Calculated properties

[DFT (PBEsol)] Ca2O2Br3 (C2/m, no. 12): bulk modulus = 15 GPa